First-principles data

An O atom (bonded to 2 In and 2 Zn; 3.62 Å from the defect) at an O vacancy (charge 0; the missing O was bonded to 3 In; nearest metals In at 1.7 Å, In at 2.1 Å, In at 2.4 Å, Ga at 2.9 Å and Ga at 3.5 Å) in melt-quenched amorphous InGaZnO<sub>4</sub> (quench rate 3 K/ps) was studied in LAK on r²SCAN geometries (remark: such values missed their lab check; a learned potential made the glass; the sign means little, as η is near 1), where its nuclear quadrupole coupling constant C_Q of ¹⁷O equals 2.51 MHz.